DFT results

NiRu₂W [No. 123], under uniaxial strain of +2% in the [001] direction, other dimensions fixed by PBEsol+DMFT -> largest lasting moment of a d shell in the paramagnet 0.116 μB, largest instantaneous moment of a d shell 1.536 μB, mass enhancement of the quasiparticles 1.225